DFT results

GGA-PBE predicts that chalcopyrite BeSiAs₂ has a lowest optical phonon at the zone centre (negative if imaginary) of 120.2 cm⁻¹.